Computed values

Crystal  Space group  System  Functional  Conduction band minimum below the vacuum level [eV]
MgF₂  -  (110) slab, about 10 Å thick, with Br for the outermost F  rVV10  4.13
AlB₃P₂As₂  P3m1, no. 156  (11-20)-oriented surface, 8.4 Å film  HSE06  4.26